First-principles data

Compound & System & Method & Remark & Quadrupole coupling C_Q of ¹¹⁵In [MHz] & Field-gradient asymmetry η \\
\hline
amorphous InGaZnO4 & In atom (with a share of the trapped electrons; neighbours O at 2.10, 2.21, 2.34 and 2.41 Å; nearest metal In at 2.98 Å; 2.09 Å from the defect) at an O vacancy holding one H (charge -1; as H on metal; the missing O was bonded to 2 Ga and 1 Zn; nearest metals In at 2.0 Å, In at 2.1 Å, In at 2.4 Å, Ga at 2.8 Å and Ga at 3.5 Å) & HSE06 on r²SCAN geometries & such values missed their lab check, which had only other elements; a learned potential made the glass; it may ionize in a larger cell; metals trap two of the electrons, and in HSE06 such forms are almost never as stable as charge +1; the sign means little, as η is near 1 & 415 & 0.95 \\